DFT results

Compound & Space group & System & Method & Remark & Result \\
\hline
Hf$_2$ZrN$_2$ & R3m & carbon incorporated on the nitrogen sublattice (CN) (site 1 of 2), 1 in 14 & DFT-r2SCAN & - & lattice parameter a 3.227 angstrom; c-axis lattice parameter 23.71 angstrom; mean dopant-site bond length (CN = 6) 2.292 angstrom; volume change per atom 0.606 % \\
CaCoGa$_4$ & Pmma & neutral vacancy on the cobalt sublattice (VCo), 24-atom cell, from the pure elements & DFT (LDA) & doubtful: it includes the strain energy of another functional's geometry & formation energy 1.30 eV \\